crystal, system, theory, remark, result
Ga in place of Ge or Si at the interface of Si on Si0.75Ge0.25(001), 1.66×10¹⁴ per cm², r2SCAN meta-GGA, the alloy is an ordered stand-in, "energy relative to the main interface site (in place of Si, in the interior of Si0.75Ge0.25) 0.00 eV; energy relative to the main interface site (in place of Ge, in the interior of Si0.75Ge0.25) 0.02 eV; energy relative to the main interface site (in place of Si, in the sixth atomic layer of Si0.75Ge0.25) -0.02 eV; energy relative to the main interface site (in place of Ge, in the third atomic layer of Si0.75Ge0.25) 0.03 eV; energy relative to the main interface site (in place of Si, in the third atomic layer of Si0.75Ge0.25) 0.00 eV; energy relative to the main interface site (in place of Si, in the second atomic layer of Si0.75Ge0.25) 0.01 eV"
antimony substituting for nitrogen at the Pd(001)/GaN(0001) interface, impurity sheet density 1.42×10¹⁴ cm⁻², HSE06 hybrid DFT, a lone dopant may differ; an idealized interface; the same calculation in r2SCAN failed its lab check on Si and Ge, "energy relative to the main interface site (in place of N, in the interior of GaN) 6.28 eV; energy relative to the main interface site (in place of N, in the fourth atomic layer of GaN) 5.87 eV; energy relative to the main interface site (in place of N, in the interface) 0.00 eV"
Ge_Si substitutional defect at the C54 TiSi₂(111)/Si(001) interface, impurity sheet density 1.12×10¹⁴ cm⁻², r2SCAN meta-GGA, an idealized interface; this method failed its lab check, "energy relative to the main interface site (in place of Si, in the interior of Si) 0.02 eV; energy relative to the main interface site (in place of Si, in the seventh atomic layer of Si) 0.02 eV; energy relative to the main interface site (in place of Si, in the third atomic layer of Si) 0.00 eV; energy relative to the main interface site (in place of Si, in the second atomic layer of Si) 0.00 eV; energy relative to the main interface site (in place of Si, in the first atomic layer of Si) 0.04 eV; energy relative to the main interface site (in place of Si, in the interior of C54-TiSi2) 0.32 eV"
"P_Si at the SiO₂/Si(001) interface, interface model with a dimer", impurity sheet density 1.69×10¹⁴ cm⁻², HSE06 hybrid DFT, energies inside the oxide are probably several eV too high; an idealized interface; this method failed its lab check, "energy relative to the main interface site (in place of Si, in the interior of Si) 0.26 eV; energy relative to the main interface site (in place of Si, in the second atomic layer of Si) 0.00 eV; energy relative to the main interface site (in place of Si, in the interior of SiO2) 4.82 eV"
interfacial Co occupying the Ti site in the C54-TiSi₂(010)/Si(001) contact, impurity sheet density 1.35×10¹⁴ cm⁻², HSE06 hybrid DFT, another sort of site lies lower; the contact is strongly strained; an idealized interface; the same calculation in r2SCAN failed its lab check, "energy relative to the main interface site (in place of Ti, in the first atomic layer of C54-TiSi2) 0.00 eV; energy relative to the main interface site (in place of Si, in the first atomic layer of Si) -1.08 eV; energy relative to the main interface site (in place of Ti, in the second atomic layer of C54-TiSi2) 0.16 eV; energy relative to the main interface site (in place of Ti, in the interior of C54-TiSi2) 1.38 eV"
Br interstitial at the interface between Si₀.₅Ge₀.₅ and the Si(001) substrate, impurity sheet density 1.69×10¹⁴ cm⁻², HSE06 hybrid DFT, the alloy is an ordered stand-in, "energy relative to the main interface site (as an interstitial, in the interior of Si) 0.20 eV; energy relative to the main interface site (as an interstitial, in the interface) 0.00 eV; energy relative to the main interface site (as an interstitial, in the interior of Si0.5Ge0.5) -0.02 eV"
Mg_Ga substitutional defect at the interface between Ag(110) and GaAs(110), impurity sheet density 2.2×10¹⁴ cm⁻², r2SCAN meta-GGA, an idealized interface; this method failed its lab check on Si and Ge, "energy relative to the main interface site (in place of Ga, in the interior of GaAs) 0.66 eV; energy relative to the main interface site (in place of Ga, in the fifth atomic layer of GaAs) 0.53 eV; energy relative to the main interface site (in place of Ga, in the second atomic layer of GaAs) 0.13 eV; energy relative to the main interface site (in place of Ga, in the first atomic layer of GaAs) 0.00 eV"
substitutional Y on the Ti site at the C49-TiSi₂(010)/Si₀.₅Ge₀.₅(001) interface, impurity sheet density 1.62×10¹⁴ cm⁻², r2SCAN meta-GGA, an idealized interface; this method failed its lab check, "energy relative to the main interface site (as an interstitial, in the interior of Si0.5Ge0.5) 4.23 eV; energy relative to the main interface site (in place of Ti, in the second atomic layer of C49-TiSi2) 0.00 eV; energy relative to the main interface site (in place of Ti, in the interior of C49-TiSi2) 1.57 eV"